[r2SCAN+rVV10] bare Ru(0001), I atom (in I3Ti; bonded to Ti, and to 3 Ru of the surface; one of 3 alike) of reacted TiI4 (split into I3Ti (on Ru) and I (on Ru)), coverage 0.99 per nm² (remark: other products may be lower): I-Ti bond distance = 2.87 angstrom, d_min(I_ads–Ru_surf) = 2.81 angstrom, maximum bond length r_max(I–Ru_surf) = 2.86 angstrom, height h above the top non-H atom of the adsorbate-free slab = 2.4 angstrom